Simulation summary

| compound | symmetry | case | functional | remark | result |
|---|---|---|---|---|---|
| Al2 Ga1 Ge1 La2 | P-6m2 | +1% (0001) biaxial strain, out-of-plane dimension fixed | r2SCAN+SOC | - | density of states within about 0.2 eV of the Fermi level 0.407 states/eV per atom |
| FeNbF6 | Fm-3m | - | HLE17 | - | density of states within about 0.2 eV of the Fermi level 0.759 states/eV per atom; spin polarisation near the Fermi level -100 %; largest spin moment on one atom 3.771 μB |
| Cr1 Cu2 O2 | P-3m1 | - | r²SCAN | not the ground state | density of states within about 0.2 eV of the Fermi level 0.305 states/eV per atom; spin polarisation near the Fermi level 71.16 %; largest spin moment on one atom 2.459 μB |
| Mo2Cr3Fe | R-3m | at 4 GPa | PBEsol | - | density of states within about 0.2 eV of the Fermi level 1.434 states/eV per atom |